Computed values

compound, symmetry, system, theory, density of states N(E) averaged over approximately EF ± 0.4 eV [states/eV per atom]
Hf6ZrN7, C2/m, "neutral H interstitial, 42-atom cell", HSE06, 0.255